Simulation summary

We ran LDA on Ba2SnTeS6 (Pmn21) (remark: doubtful: it includes the strain energy of another functional's geometry) and found that its mixing energy relative to BaTeS$_{3}$ and BaSnS$_{3}$ in the Pnma structure is 21.21 meV per atom.